At the TASK level, the (0 1 0) RhAsS surface [Pca21] (slab thickness = 17.3 Å) shows a CBM depth below vacuum of 4.26 eV.
According to HISS, a neutral vacancy on the Se sublattice (V_Se) (site 3 of 3) in a sheet of In3GaSe3S (calculated in a cell of 32 atoms) (remark: doubtful) has a CBM depth below vacuum of 4.23 eV.
At the r2SCAN+rVV10 level, a sheet of Sb6SeTe8 [C2/m] (1L) shows a CBM depth below vacuum of 4.28 eV.
According to LDA, the (110) surface of Y2NiF8 [C2/m] (11.0 Å film) has a CBM depth below vacuum of 4.83 eV.
According to LDA, the (1 0 1) tricalcium aluminate surface [I4/mmm] (slab thickness = 10.8 Å) has a CBM depth below vacuum of 2.49 eV.
At the r2SCAN+D3(BJ)+SOC level, the (1 1 0) MgY2F8 surface [C2/m] (slab thickness = 11.0 Å) shows a CBM depth below vacuum of 1.14 eV.
At the HISS level, the (11-20) Li2YO6I surface [R-3] (slab thickness = 7.7 Å) shows a CBM depth below vacuum of 4.52 eV.
At the r²SCAN level, the (11-20) KLi2AsBr6 surface [R-3] (slab thickness = 6.7 Å) shows a CBM depth below vacuum of 3.97 eV.
At the HISS level, a sheet of SnZnSe2 [P63mc] (3L) (remark: doubtful) shows a CBM depth below vacuum of 6.78 eV.
At the GGA-PBEsol level, the (110) surface of Cd2SeTe [Pmn21] (8.0 Å film) shows a CBM depth below vacuum of 4.38 eV.
At the PBEsol+D3(BJ) level, the (11-20) HgZn4S3Te2 surface [R3m] (slab thickness = 6.1 Å) shows a CBM depth below vacuum of 3.49 eV.
At the GGA-PBEsol level, the (11-20) MgBeZn2Te4 surface [P3m1] (slab thickness = 4.2 Å) shows a CBM depth below vacuum of 2.92 eV.
According to BLYP, the (11-20) surface of RbTlS [P3m1] (10.7 Å film) has a CBM depth below vacuum of 2.00 eV.
According to HISS, a neutral vacancy on the O sublattice (V_O) (site 5 of 6) in a sheet of HBiSe2O6 (calculated in a cell of 30 atoms) (remark: doubtful) has a CBM depth below vacuum of 2.02 eV.
At the GGA-PBEsol level, the (0 0 1) GeSiO4 surface [P21/c] (slab thickness = 9.4 Å) shows a CBM depth below vacuum of 4.73 eV.
According to HISS+SOC, the (1 0 0) Cs2TiClBr5 surface [I4mm] (slab thickness = 7.5 Å) has a CBM depth below vacuum of 4.08 eV.
According to GGA-PBEsol, the (11-20) YInSe2 surface [R3m] (slab thickness = 6.1 Å) has a CBM depth below vacuum of 3.32 eV.
According to r²SCAN, a (010) film of silver aluminum telluride (thickness ≈ 9 Å, indexed as {110} in the underlying cubic cell) has a CBM depth below vacuum of 3.98 eV.
At the HSE03 level, the (010) surface of Cd3Hg2S2Te3 [Cm] (8.8 Å film) shows a CBM depth below vacuum of 4.05 eV.
According to HSE12, the (0 1 0) Cs2TlAs surface [Amm2] (slab thickness = 11.2 Å) has a CBM depth below vacuum of 1.33 eV.
At the vdW-DF-C09 level, the (0 1 0) KGeF2Cl surface [P21/m] (slab thickness = 8.8 Å) shows a CBM depth below vacuum of 2.36 eV.
At the r²SCAN level, the (0 1 0) CsS3 surface [P-1] (slab thickness = 9.1 Å) shows a CBM depth below vacuum of 2.47 eV.
At the PBEsol+D3(BJ) level, the (0 0 1) Mg2ZnO3 surface [P4/nmm] (slab thickness = 12.7 Å) shows a CBM depth below vacuum of 3.00 eV.
According to GGA-PBEsol, the (0 0 1) alpha-cristobalite germanium dioxide surface (slab thickness = 10.8 Å) has a CBM depth below vacuum of 5.94 eV.
At the TASK level, the (1 1 0) RaPo surface [Fm-3m] (slab thickness = 12.9 Å) shows a CBM depth below vacuum of 0.91 eV.
At the mBEEF level, the (1 1 0) SrHOI surface [Pnma] (slab thickness = 9.2 Å) shows a CBM depth below vacuum of 2.14 eV.
According to rSCAN, the (11-20) calcium nitride bromide surface [R-3m] (slab thickness = 3.7 Å) has a CBM depth below vacuum of 1.73 eV.
According to GGA-PBEsol, the (100) surface of Cs2MgCl4 [I4/mmm] (10.1 Å film) has a CBM depth below vacuum of 1.41 eV.
According to N12-SX, a (010) film of lead(IV) sulfide (thickness ≈ 10 Å) has a CBM depth below vacuum of 2.93 eV.
At the HSE06+D3(BJ) level, a sheet of Pt4S5Te3 [Pm] (2L) (remark: doubtful) shows a CBM depth below vacuum of 4.23 eV.
At the HISS level, the (001) surface of MgHgO2 [C2/c] (10.7 Å film) shows a CBM depth below vacuum of 2.58 eV.
At the r2SCAN+rVV10 level, the (11-20) TlCdCrCl6 surface [P312] (slab thickness = 6.5 Å) shows a CBM depth below vacuum of 5.45 eV.